DFT results

Task: estimate the r2SCAN meta-GGA result for a Si dangling bond (backed by three Si) near the interface of SiO2 on Si0.75Ge0.25(001) strained to Si (0.8 Å into the Si0.75Ge0.25 from interface 2, total charge +1, reaction: Si-H → bare Si + H on a nearby anion) (remark: one path at one site in one model; the same calculation in HSE06 missed its lab check).
Answer: saddle-point energy relative to the isolated neutral passivated site and a hole at the top of the Si0.75Ge0.25 valence band 2.42 eV and final-state energy vs. neutral passivated site plus a hole at E_V of Si0.75Ge0.25 2.42 eV